compound  system  theory  remark  result
O_i point defect near the interface of a-Al₂O₃ on a-In₃GaZn₂O₈  2.5 Å into the amorphous In3GaZn2O8 from interface 2, bonded to 1 Ga + 2 In + 1 Zn at charge +1, bonded to 3 In + 1 Zn at charge -2  r²SCAN  one site in one model; the glass itself may hold the carrier; the same calculation in HSE06 missed its lab check  thermodynamic transition level ε(0/-2) relative to the valence band maximum of amorphous In₃GaZn₂O₈ 1.03 eV
interstitial In near the interface of amorphous HfO2 on amorphous In3GaZn2O8  0.7 Å into the amorphous In3GaZn2O8 from interface 1, bonded to 5 O at charge +3, bonded to 1 Hf + 3 O + 1 Zn at charge +1  HSE  one site in one model; a metastable level; the glass itself may hold the carrier; this method missed its lab check  thermodynamic transition level ε(+2/+1) relative to the valence band maximum of amorphous In₃GaZn₂O₈ 1.80 eV; separation between the amorphous In₃GaZn₂O₈ conduction-band edge and the +2/+1 trap level, EC − Et 0.46 eV; thermodynamic transition level ε(+2/+1) relative to the valence band maximum of amorphous HfO₂ 2.19 eV; separation between the amorphous HfO₂ conduction-band edge and the +2/+1 trap level, EC − Et 3.36 eV